First-principles data

HSE06@PBE run on Mg2ZnO3 (C2/m), (010) surface, 9.1 Å film finished: theoretical smallest direct gap = 3.127 eV
HSE06@PBE run on CdI2-type SnSe2, free-standing 2D crystal, 2-layer stack finished: theoretical smallest direct gap = 1.549 eV; vs expt.: bulk SnSe2 (CdI2 type (C6), P-3m1): smallest direct gap = 1.62 eV (direct transition, optical absorption)
HSE06@PBE run on Ga4TeSeS2 (#8), free-standing 2D crystal, 2-layer stack finished: theoretical smallest direct gap = 1.776 eV
revPBE run on AlSc2N3 (#71) finished: theoretical smallest direct gap = 1.654 eV
HSE06+D4 run on InGaAsBi (#160), (11-20) facet, thickness t = 4.4 Å finished: theoretical smallest direct gap = 1.958 eV
AM05 run on CsI, thin (110)-oriented layer, ≈11 Å thick, Cs → Rb substitution at the outermost Cs sites finished: theoretical smallest direct gap = 3.689 eV
PBEsol run on In2GaSb3 (#156), (11-20) facet, thickness t = 6.8 Å (remark: doubtful: the gap is so narrow that the bands may be crossed or inverted) finished: theoretical smallest direct gap = 0.522 eV
WC run on SnSiGe2 (#160), (11-20) facet, film thickness: 6.2 Å, termination: H finished: theoretical smallest direct gap = 1.508 eV
PBE0@PBE run on 6H-ZnS (P63mc), (10-10) surface, 11.1 Å film finished: theoretical smallest direct gap = 2.754 eV; vs expt.: bulk ZnS (6H, P63mc): band gap = 3.84 eV
PBE run on CdZnO2 (#8), (010) facet, thickness t = 3.4 Å finished: theoretical smallest direct gap = 1.508 eV
PBE0@PBE run on AlInGaPSb2 (C2221) finished: theoretical smallest direct gap = 1.405 eV
HSE06 run on CuPt-ordered In2PAs, (11-20) facet, thickness t = 4.2 Å finished: theoretical smallest direct gap = 2.420 eV